* amorphous phase of Ta3N5, reaction Ta-N + H2 → Ta-H + H-N of one molecule with one Ta-N bond, one typical reaction site, bond length 2.01 Å, first shell of the attacked Ta: 6 N, of the leaving N: 4 Ta at 87°, 94° and 152° to the bond: r²SCAN on r²SCAN+rVV10 geometries (remark: the same calculation in r2SCAN+rVV10 missed its lab check on reaction energies; a learned potential made the glass; other bonds change too; the search is unsure in glasses with a metal; the attacked bond doesn't fully break) ΔE_r with respect to the isolated gas molecule and the empty glass host (exothermic if < 0) 1.27 eV
* the reaction ZrCp2Cl2* → ZrCpCl2* + (Cp)* on Al-terminated D023-ZrAl3(110): r²SCAN+rVV10//rev-vdW-DF2 (remark: this method puts whole depositions too far uphill) energy of reaction with all species adsorbed separately -0.57 eV